NaLaHfZrO6 (Cm)
functional: LDA
remark: doubtful: it includes the strain energy of another functional's geometry
enthalpy of mixing ΔH_mix from the Imm2 end members NaLaZr₂O₆ and NaLaHf₂O₆: 0.250 meV atom⁻¹